DFT-HSE06 gives the neutral point defect V_Sn (site 1 of 3) in In2 S7 Sn3 [P2₁/m] (48-site supercell, all Δμ = 0 relative to the elemental phases) (remark: doubtful: it includes the strain energy of another functional's geometry) a defect formation energy of 1.3 eV.